Simulation summary

compound  space group  case  theory  result
MnB₂O₄  No. 82  transition: Néel  r2SCAN+U fit to orders  paramagnetic Curie temperature θ_p by total-energy mapping of magnetic orders -65 K; magnon band width W_mag (fit to spin configurations) 6 meV; magnon velocity from energy mapping 2.7 km s⁻¹
CoMnCrO4  C2/c  transition: Curie  r2SCAN+U fit to orders  paramagnetic Curie temperature θ_p by total-energy mapping of magnetic orders -255 K
FeNiOF₃  No. 113  transition: Néel  r2SCAN+U fit to orders  paramagnetic Curie temperature θ_p by total-energy mapping of magnetic orders -224 K
FeKO₂  No. 19  transition: Néel  r2SCAN+U fit to orders  paramagnetic Curie temperature θ_p by total-energy mapping of magnetic orders -1394 K; magnon band width W_mag (fit to spin configurations) 135 meV; magnon velocity from energy mapping 42.5 km s⁻¹